free-standing HfO<sub>2</sub> slab (parent phase: polar orthorhombic Pca21, orientation: (101), cation layers: 8), polar axis: c, adsorbate: O as peroxide, atoms added per face per cell: 1, cell area: 36 Å²; HSE06 on r2SCAN+rVV10 geometries (remark: not checked against measurements; includes the effect of the field from its faces' net charge; the bare film is only metastable; it may have no barrier to the lower form; only metastable); energy change from the bare film (per O added as a peroxide, taking up O2, negative if favorable): -0.206 eV
a free-standing (112) film of 8 cation layers cut from tetragonal (P42/nmc) ZrO2, indexed on a 3.6 × 3.6 × 5.2 Å cell, with 1 × (O added as a peroxide) on each face per 37 Å² cell; r2SCAN on r2SCAN+rVV10 geometries (remark: not checked against measurements; the bare film is only metastable); energy change from the bare film (per O added as a peroxide, taking up O2, negative if favorable): -0.370 eV